hybrid DFT (HSE06) run on Sr2Ag2In [P4/mbm], (100) surface, 8.1 Å film (remark: doubtful: it includes the strain energy of another functional's geometry) finished: surface energy = 0.58 J/m2
hybrid DFT (HSE06) run on Rh2PtIn (1 0 0) [I4/mmm], 4.0 Å thick (remark: doubtful: it includes the strain energy of another functional's geometry) finished: surface energy = 1.76 J/m2
DFT-LDA run on Ti4ZnInN2 [P-6m2], substitutional S impurity at the N site (S_N), substitution level 1/8 (remark: doubtful: it includes the strain energy of another functional's geometry) finished: substitution energy = 2.75 eV
DFT (r2SCAN) run on Mo5B3 [Fmmm], substitutional S impurity at the B site (S_B) (10-fold site), substitution level 1/12 finished: density of states within about 0.4 eV of the Fermi level = 0.532 states/eV per atom
SOGGA run on Sc4PSeS2 [Imma] finished: theoretical band gap = 0.00 eV
DFT (PBEsol) run on C15 NbCo2 [Fd-3m], substitutional Li impurity at the Nb site (Li_Nb), substitution level 1/8 finished: lattice constant a = 6.625 Å, mean distance from the doped site to its 16 nearest neighbours = 2.755 Å, change in volume per atom = -1.164 %
PBEsol+DMFT run on Fe3CoSn4 [Im-3m] (remark: not the ground state) finished: largest lasting moment of a d shell in the paramagnet = 0.750 μB, largest instantaneous moment of a d shell = 1.815 μB, mass enhancement of the quasiparticles = 2.203
hybrid DFT (HSE06) run on CaWO4 [C2/c], Re substituting for W, 1 in 4 (remark: doubtful: the result may have an error that comes from the set-up or the analysis) finished: largest spin moment on one atom = 0.433 μB
MS0 run on CaCu2Si [R-3m], (11-20) surface, 6.1 Å film finished: work function = 4.01 eV
WC run on Mg3Y3Au2Cu (10-10) [P-62m], 19.6 Å thick finished: theoretical band gap = 0.00 eV
r²SCAN+rVV10 run on MgVI4 [R-3m], Ba substituting for Mg, 1 in 4 finished: theoretical widest gap near the Fermi level = 2.116 eV, theoretical gap between filled and empty levels = 2.116 eV
DFT (r2SCAN) run on Cs2K3NaI6 [Cm] finished: density = 3.442 g/cm³, mean distance to the nearest neighbour = 3.516 Å, lattice constant a = 26.78 Å, lattice constant b = 5.064 Å, lattice constant c = 8.788 Å, β of the conventional cell = 109.0 °
DFT (r2SCAN) run on Ca2AgGaN [P21/m], (001) surface, 22.1 Å film finished: mean distance to the nearest neighbour = 2.330 Å, distance between the film's outermost nuclei = 19.77 Å, shortest distance between two atoms = 1.922 Å
DFT (PBEsol) run on B2 VTc (1 1 0), 4.2 Å thick finished: surface energy = 3.14 J/m2
DFT (r2SCAN) run on NiCu3 [P-6m2], (11-20) surface, 5.0 Å film finished: magnetic moment = 0.12 μB/atom
PET-OMAD-S (machine-learned potential) run on V2Ru3Ir3 [P-6m2], substitutional Pt impurity at the Ir site (Pt_Ir), substitution level 1/9 finished: substitution energy = 0.02 eV